Calculated properties

Formula, Space group, Case, Functional, Remark, Result
atomic O adsorbed on Mo(321) precovered with 3.0 (CH3)3CN per nm², -, 1.67 nm² cell, optB88-vdW//rev-vdW-DF2, the same calculation in rev-vdW-DF2 missed its lab check on clean surfaces; the layer has a lower arrangement that the search missed; the search may have missed a lower arrangement of the layer, ΔE_form (ref. H₂O(g) and H₂(g)) -1.88 eV
hafnium zirconate, No. 7, "yttrium incorporated on the zirconium sublattice neighboring lanthanum incorporated on the zirconium sublattice, ordered alloy, ground-state structure in each charge state", DD-r2SCAN, not checked against measurements, "relaxation volume in charge state 0 19.4 Å^3; rate of change of formation energy with (001) in-plane biaxial tensile strain at charge 0 -332 meV/%; formation energy change per unit tensile strain under [100] uniaxial stress, defect charge 0 -10 meV/%"
amorphous In-Zn-O with In:Zn = 2:1, -, "O atom (neighbours In at 2.05 Å (which has 4 O), In at 2.16 Å (6 O), In at 2.38 Å (6 O), In at 2.41 Å (6 O); 1.82 Å from the defect) at an O vacancy (charge +2; the missing O was bonded to 3 In; nearest metals In at 2.2 Å, In at 2.4 Å, In at 2.6 Å, In at 3.2 Å and Zn at 3.3 Å), 1 eV broadening, energies calibrated against the measured ZnO peak", r2SCAN with half a core hole, not checked against measurements; a learned potential made the glass, O K-edge absorption intensity at the top of peak 1 of 3 (as a cross section) 1.41 Mb; O K-edge XAS intensity at the top of peak 2 of 3 (as a cross section) 0.73 Mb; O K-edge XANES peak cross-section (peak 3 of 3) 0.72 Mb
2H-tungsten(IV) selenide, -, "selenium vacancy neighboring phosphorus incorporated on the selenium sublattice, 2H, exp. lattice, Q = -1, C1 point symmetry", hybrid DFT (HSE06), -, ⟨d(P–W)⟩ over 3 W neighbors of the defect P 2.430 Å
hydroxylated m-ZrO₂ (1̄11) facet with 4.5 bridging OH groups per nm², -, "ordered monolayer of the silanetriol C8H20O3Si (O-H* + R-Si(OH)3 → O-Si(OH)2R* + H2O, R = octyl), packing density 2.25 molecules/nm², 1 per supercell", r2SCAN+rVV10 on rev-vdW-DF2 geometries, "this kind of calculation missed its lab check; such changes were mostly too negative; the silanes aren't cross-linked; protons moved, so the layer isn't quite the equation's product; includes a rearrangement of the surface", "surface-dipole contribution to the work function change on coating (vacuum-level step, no band bending) -0.58 eV"
sinoite (disilicon dinitride oxide), -, "antimony incorporated on the silicon sublattice, total spin moment of 1 μB in the -2 charge state and 0 μB in the -3 charge state, with a metastable structure in the -3 charge state", HSE06 + one-dimensional multiphonon theory, "one charge is never the lowest (negative U); the same atoms are lower as another defect; the repulsion is overstated; depends on where the coupling is taken; such values missed their lab check badly, and real capture can be far faster", "direct MPE electron capture cross section at room temperature (initial charge -2) 3.7e-21 cm²; direct MPE electron capture cross section at 150 K (initial charge -2) 5.8e-23 cm²; direct MPE electron capture cross section at 450 K (initial charge -2) 2.5e-20 cm²; electron trapping coefficient at room temperature via direct multiphonon emission, trap charge state -2 prior to capture 6.4e-14 cm³/s; apparent activation energy for thermally activated electron capture, from σn(T) near 300 K, capture at charge -2 0.13 eV"
amorphous Ga-Zn-O with Ga:Zn = 1:2, -, "O atom (bonded to 1 Ga and 3 Zn; 2.60 Å from the defect) at interstitial H (charge -1; as H on metal; nearest metals Zn at 1.6 Å, Zn at 1.7 Å, Zn at 2.0 Å, Zn at 2.7 Å and Zn at 3.4 Å)", DFT (r2SCAN), such values missed their lab check; a learned potential made the glass; usually not the lowest form at this charge, ¹⁷O NMR quadrupolar coupling parameter C_Q -3.89 MHz; quadrupolar asymmetry 0.24
nickel monoaluminide, No. 221, "shear plane (112), shear direction [111̄], remaining stresses zero", DFT (r2SCAN), past the first instability in r2SCAN, ρv² of the slowest elastic wave under 14% shear strain 7.0 GPa; ρv² of the slowest elastic wave under 17.5% shear strain -0.2 GPa; ρv² of the slowest elastic wave under 28% shear strain -15.9 GPa
"In-Ga-Zn oxide (amorphous, 1:4:1 metal atomic ratio)", -, "Ga atom (with a share of the trapped electrons; neighbours O at 1.88, 1.95 and 1.97 Å; nearest metal In at 2.91 Å; 1.35 Å from the defect) at an O vacancy with one H 2.6 Å away (charge -1; as H on metal; the missing O was bonded to 1 In and 2 Ga; the metals nearest to the vacant site are Ga at 1.4 Å, In at 1.9 Å, Ga at 2.1 Å, Zn at 3.1 Å and Ga at 3.4 Å)", LAK ΔSCF on r2SCAN geometries, "not checked against measurements; a learned potential made the glass; metals trap two of the electrons, and in HSE06 such forms are almost never as stable as charge +1; without the cell's charged background, about 0.2 eV higher per unit of positive charge", XPS chemical shift ΔEb of the Ga 2p level relative to its mean in the defect-free film -0.62 eV
Ti-doped 2H-MoSe₂ (P63/mmc) with 4.17% of Mo sites substituted (6.7×10²⁰ cm⁻³), -, "layered bulk, neutral dopants in a periodic supercell, undoped r2SCAN+rVV10 lattice parameters, without SOC", LAK on r2SCAN+rVV10 geometries, not checked against measurements; the sampled k-points may miss some valleys, valence band maximum relative to the Fermi level in the undoped crystal with the same hole density and a uniform neutralising background 0.407 eV
Pt(111) with adsorbed BF₃, -, -, detailed balance with unit sticking on r2SCAN+rVV10//rev-vdW-DF2, the same calculation in rev-vdW-DF2 missed its lab check on binding energies, lg(k_des/s⁻¹) at T = 200 °C 11.5; lg(k_des/s⁻¹) at T = 300 °C 11.9; lg(k_des/s⁻¹) at T = 400 °C 12.2
reaction Ni(tmeda)Cl2(g) + 2/7 O2(g) → Ni(s) + 6/7 tmeda(g) + 2/7 HCN(g) + 4/7 CO(g) + 2 HCl(g), -, tmeda: tetramethylethylenediamine, ωB97M(2) with measured sublimation enthalpies, the same calculation in ωB97M-V missed its lab check, enthalpy change of the reaction at 298 K 1.27 eV
corundum (aluminium oxide), -, "aluminum self-interstitial, μ_tot(q = +3) = 0 μB, μ_tot(q = +2) = 1 μB", DD-r2SCAN, "one charge is never the lowest (negative U); from an extrapolated curve; such barriers missed their lab check, and real ones can be far lower", "classical activation energy for electron capture at charge +3, from the CC diagram 0.12 eV; Marcus barrier for electron capture in charge state +3 0.10 eV; Eb (Marcus), hole capture, q = +2 1.68 eV"
"isolated Cu_ad on Al(111) (biaxial tension, ε = 1.5%)", -, -, transition-state theory on PBEsol with r2SCAN+rVV10's prefactor, "not checked against measurements; the prefactor is assumed, and may be tenfold off", single-path rate of place exchange between adatom and surface atom at 25 °C 560000 s⁻¹; single-path rate of place exchange between adatom and surface atom at 100 °C 1.2e+07 s⁻¹; single-path rate of place exchange between adatom and surface atom at 250 °C 4.3e+08 s⁻¹; single-path rate of place exchange between adatom and surface atom at 400 °C 3.1e+09 s⁻¹
P occupying Si sites at the coincidence-lattice interface of tetragonal MoSi₂(110) against Ta-terminated TaN(0001) (WC structure), -, "on the most strongly compressed Si site, 0.71 nm²/solute, 4:9 matched surface cells, rotated 0.1°, TaN strained by 2.8%/2.5%", DFT (r2SCAN), "not checked against measurements; an idealized interface, with no sites tried inside the TaN", energy change on moving the solute from a substitutional site in bulk MoSi₂ to the segregation site 0.02 eV
"GaN(10-10), with one NH2 on each top Ga and one H on each top N", -, "band of the free N-H stretch of hydrogen-bonded NH2 bonded to Ga (one mode per cell) at the reacting site after the step N-H* + HfCl4 → N-HfCl3* + HCl, 1.0 nm² cell", DFT-PBEsol, not checked against measurements; the product may have lower forms, IR intensity per cell from the dynamic dipole normal to the surface 0.0 km/mol
V_N–2H complex near the Al₂O₃/GaN(0001) interface, -, "in the GaN, 0.9 Å away from interface 2 with Al₂O₃, nitrogen face (0001̄)", HISS, one site in one model; one charge is only metastable; the passivant doesn't stay bonded at the defect; the defect moves or rebonds away from this site; includes a wider rearrangement of the stack; an unsure charge correction; the same calculation in HSE06 missed its lab check, energy of the +4/+3 transition level relative to the valence-band edge of GaN -0.62 eV
fluorinated monoclinic HfO₂(1̄11) surface (18.3 F/nm²), -, "intact adsorbed HfCp(NMe2)3, adsorbed at an areal density of 0.76/nm²", r2SCAN on r2SCAN+rVV10 geometries, "the surface is metastable, as it has a lower form; a bond of the surface opens", change in vacuum level on adsorption (after minus before) -2.11 eV
oxygen vacancy with added chlorine near the interface between HfO₂ and (001) silicon, -, d = 0.3 Å from interface 1 (upper Si(001)/a-HfO₂ interface) into amorphous HfO₂, TASK, one site in one model; one charge is only metastable; the defect moves or rebonds away from this site; includes a wider rearrangement of the stack; the same calculation in HSE06 missed its lab check, "Et − Ev (+1/-1), Si 1.18 eV"
amorphous Ga-Zn-O with Ga:Zn = 1:5, -, "O atom (neighbours Zn at 1.91 Å (which has 4 O), Zn at 1.97 Å (4 O), Zn at 1.99 Å (4 O), Zn at 2.05 Å (5 O)), melt-quench model no. 1, without defects, 1 eV smearing, energy calibration from the experimental ZnO peak position", r2SCAN with a full core hole, such values missed their lab check; a learned potential made the glass, O K-edge XANES onset energy at σ = 0.25 Mb 532.03 eV; spectral centroid Ec of the oxygen K-edge absorption in the range 528 to 548 eV 538.64 eV; energy of the 1st of 2 peaks in the oxygen K-edge X-ray absorption spectrum 534.7 eV; photon energy of O K-edge absorption peak 2 of 2 537.3 eV
beta-gallia, No. 12, "tin incorporated on the gallium sublattice neighboring nitrogen incorporated on the oxygen sublattice, charge +1, spin 1/2, on the Ga site with 6 O at a mean 2.00 Å and the O site with 3 Ga at a mean 1.87 Å, about Cs symmetry, nucleus: O with 3 Ga at 1.82 to 1.95 Å, 2.93 Å from the atom with the most spin, mean of 2 alike", hybrid DFT (HSE06), -, Fermi contact hyperfine coupling a_iso of ¹⁷O -1.19 MHz; A_dip(¹⁷O) (A∥ = A_iso + 2A_dip) -2.38 MHz; ¹⁷O nuclear quadrupole coupling e²Qq/h 5.25 MHz; η_EFG 0.39; site spin magnetisation (Voronoi-cell integration) 0.011 electrons; p contribution to the site's PAW-sphere spin magnetisation 0.010 electrons
O-doped 3C-SiC (F-43m) with 6.25% of the Si sites substituted (3.0×10²¹ cm⁻³), -, "periodically repeated neutral impurities of C2v symmetry, r2SCAN lattice of the pure host, spin-orbit coupling not included", DFT (r2SCAN), not checked against measurements, "calculated average minority-spin in-gap impurity band energy relative to the VBM 1.66 eV; calculated minimum energy E_min of the impurity-derived minority-spin gap states (vs. VBM) 1.36 eV; calculated upper edge of the minority-spin impurity band in the gap, measured from the valence band maximum 1.84 eV; occupation of the minority-spin impurity band in the band gap 0.0 %; O character of the minority-spin in-gap impurity band 9 %; fraction of the minority-spin in-gap impurity band localized on the nearest neighbors of O 45 %"
amorphous In-Zn-O with In:Zn = 1:5, -, "Zn atom (bonded to 4 O; to 5 O without the defect; 3.57 Å from the defect) at interstitial H (charge -1; as H on metal; nearest metals Zn at 1.7 Å, Zn at 1.8 Å, Zn at 2.2 Å, Zn at 2.7 Å and Zn at 2.7 Å)", DFT (r2SCAN), such values missed their lab check; a learned potential made the glass; usually not the lowest form at this charge, QCC C_Q for Zn-67 -15.1 MHz; quadrupolar asymmetry 0.50
amorphous In-Ga-Zn oxide (In:Ga:Zn = 10:1:1), -, "O atom (neighbours Ga at 2.03 Å (which has 5 O), In at 2.07 Å (4 O), In at 2.10 Å (5 O), In at 2.29 Å (6 O); 3.58 Å from the defect) at an O vacancy holding one H (charge 0; as H on metal; the missing O was bonded to 4 In; nearest metals In at 1.9 Å, In at 2.0 Å, In at 2.5 Å, In at 2.9 Å and In at 4.1 Å)", HSE06 on r2SCAN geometries, a learned potential made the glass; it may ionize in a larger cell; this form is never the stable one in HSE06, s-like net spin within the atom's PAW radius 0.004 electrons; p spin population ρp inside the atom's PAW sphere 0.041 electrons
Ir(CH3C(O)CHC(CH2)O)(acac)2 adsorbed on Ir(100), -, acac: acetylacetonate, rev-vdW-DF2, this method missed its lab check, formation energy w.r.t. Ir(s) + CH₄(g) + H₂O(g) + H₂(g) 13.15 eV
rutile TiO2, P42/mnm, "Rh on Ti's site, charge 0, spin 1/2, about C2h symmetry, nucleus: Ti with 6 O at 1.92 to 1.99 Å, 3.58 Å from the atom with the most spin, mean of 4 alike", hybrid DFT (HSE06), hardly checked against measurements for such a metal, ⁴⁷Ti isotropic hyperfine coupling constant 0.66 MHz; dipolar hyperfine constant T for ⁴⁷Ti (A∥ = a_iso + 2T) -0.05 MHz
a-Si:H supercell of composition H₁₂Si₁₀₈ (hydrogen atomic fraction 10%), -, "reaction Si-H + NH3 → Si-NH2 + H2 of one molecule with one Si-H bond, reacting bond 1.5 Å long, chosen for a low transition-state energy, attacked atom Si bonded to H (1.50 Å) and three Si (2.32, 2.36, 2.37 Å), leaving atom H bonded to 1 Si", r2SCAN on r2SCAN+rVV10 geometries, the same calculation in r2SCAN+rVV10 missed its lab check on reaction energies; a learned potential made the glass; some cells of the glass have a lower form, "ΔE_rxn (vs. free molecule + empty glass, by-product removed to the gas phase, negative = favourable) -0.19 eV"
orthorhombic antimony(III) selenide, -, "bismuth incorporated on the selenium sublattice, at the 4c position, 3 × Sb at ⟨d⟩ = 2.87 Å", r2SCAN+rVV10 with HSE06 band edges, a lower state may be missing; this method missed its lab check on levels, ZPL position for hole capture by a center of charge -1 0.74 eV; reorganisation energy λ for hole capture by a centre of charge -1 0.28 eV; classical activation energy for non-radiative capture of a hole by the defect with charge -1 0.18 eV
clean GaAs(110) surface, -, "Ti atom (in Cl3Ti; bonded to 3 Cl, and to As of the surface) of the adsorbed product of the step TiCl4 → TiCl3* + Cl*, adsorbed at an areal density of 0.74/nm²", HSE06 ΔSCF on r2SCAN+rVV10 geometries, "its lab check passed, but had no case like this; its calibration, in a metal, may not carry over; the product may have lower forms; less sure, as electrons probably drifted into a level that the hole pulls down; less sure for a transition metal in a compound", "Ti 2p3/2 core-level binding energy (CLBE, from the surface's pre-adsorption vacuum level, aligned to one measured peak) 461.42 eV"
boron monoarsenide, No. 216, "Ge_As at the B core of the 30° Shockley partial dislocation, Burgers vector 1/6⟨112⟩, line along ⟨110⟩, glide plane (111), core structure: glide set, with its core atoms paired along the line, one defect per 13.5 Å of line", DFT (r2SCAN), -, "nearest-neighbor distance of Ge at the dislocation core, charge state -1 2.04 Å; Löwdin charge on Ge at the dislocation core in charge state -1 0.38 e; separation between the most favourable binding site and the centre of the dislocation core in charge state -1 3.1 Å; excess Voronoi volume, in the undecorated dislocation core, of the lowest-energy site for defect charge -1 7.3 %"
hafnium(IV) silicate, No. 141, potassium incorporated on the silicon sublattice, r2SCAN with HSE06 band edges + a polaron self-interaction correction, a charge may not be stable, zero-phonon line for electron capture in charge state -2 3.78 eV; structural relaxation energy after a defect of charge -2 captures an electron 1.55 eV; average phonon energy for electron capture in charge state -2 79 meV; lower bound on the electron–phonon coupling strength (Huang–Rhys S) for electron capture at defect charge -2 19.5; classical ΔEb for nonradiative electron capture at charge -2 0.80 eV; 300 K emission peak width (FWHM) for capture of a CBM electron by the -2 charge state 0.87 eV
"(0001) face of wurtzite-structure ZnO after hydroxylation, carrying 5.6 OH bridges per nm²", -, "surface Zn atom (bonded to 3 O, and to Cl of the adsorbate; 1.4 Å below the adsorbate-free surface's top heavy atom; Zn-O 1.95 to 1.97 Å, Zn-adsorbate Cl 2.44 Å) beside intact adsorbed HfCl4, adsorbed at an areal density of 0.92/nm²", r2SCAN ΔSCF on r2SCAN+rVV10 geometries, "its lab check passed, but had no case like this; the slab has an unscreened polarization field; a bond of the surface opens", final-state (screening) contribution to the Zn 2p3/2 binding energy shift from the substrate line -0.01 eV